Q: What does phonons alone in r2SCAN, at 300 K give for orthorhombic nickel monosilicide (space group No. 59)?
A: The mean free path of electrons at 300 K in r2SCAN, with any correction for spin-orbit coupling is 15.3 nm and the phonon-limited resistivity at 300 K in r2SCAN, with any correction for spin-orbit coupling is 9.57 μΩ cm.

Task: estimate the r2SCAN result for tetragonal Co1 Pt1 Sn4 (space group No. 123).
Answer: net moment 0.00 μB per atom

Q: What does r2SCAN, harmonic give for tetragonal Ag1 Al3 As2 Te2 (space group No. 115)?
A: The lowest optical phonon at Γ (negative if imaginary) by r2SCAN is 34 cm⁻¹, the highest phonon at Γ without the LO shift by r2SCAN is 377 cm⁻¹, the lowest phonon among the waves that double the cell (negative if imaginary) by r2SCAN is 23 cm⁻¹, the most imaginary phonon (negative, or 0 if there is none) by r2SCAN is 0 cm⁻¹, the top of the phonon spectrum by r2SCAN is 378 cm⁻¹ and the mean phonon frequency by r2SCAN is 188 cm⁻¹.

Task: estimate the r2SCAN+rVV10 result for monoclinic S12 Ta7 (space group No. 12).
Answer: density 7.78 g/cm³, energy above competing phases 17 meV/atom, cohesive energy 6.26 eV/atom and states at Fermi level 0.39 per eV per atom

Task: estimate the r2SCAN, from the optical spectrum result for orthorhombic Ca2 Ga3 Ge1 (space group No. 25).
Answer: plasma energy of the free electrons 3.51 eV

Q: What does r2SCAN+D4, for the best-conducting or the mean polarisation give for Ho4Ir3 (space group R-3m) (remark: above a zero of ε1 at 0.87 eV that is too damped to count)?
A: The energy of the lowest plasmon for the best-conducting or the mean polarisation is 11.92 eV.

Task: estimate the r2SCAN+rVV10 result for a tetragonal Cs1 K1 Te1(1 0 3) slab (space group No. 129).
Answer: surface energy 0.28 J/m²

Q: What does r2SCAN give for spinel CdGa2O4 (space group Fd-3m)?
A: The net moment is 0.00 μB per atom.